Simulation summary

Calculations on the gas-phase dissociation CH3CCl3 → CCl3CH2 + H (parent molecule: 1,1,1-trichloroethane) with CCSD(T)//ωB97X-D3(BJ) (remark: not checked against measurements) yield a 0 K bond dissociation energy of 4.40 eV.